MoPtS4 [P-6m2, No. 187] was studied in GFN1-xTB (tight binding) (remark: doubtful: it relaxed to a cell whose proportions differ from the given one's by over 8%), where its DOS near EF (about ±0.2 eV) equals 0.553 states/eV per atom. CGe7 [C2/m, No. 12] was studied in GFN1-xTB (tight binding), where its compression modulus equals 79 GPa. Pt2S3Se3Sn [P3m1, No. 156] was studied in r2SCAN+D3(BJ), where its atomic volume equals 21.3 Å³/atom. Within PBE+D3(BJ), I6PbSn [R3, No. 146] is found to have an atomic volume of 40.9 Å³/atom.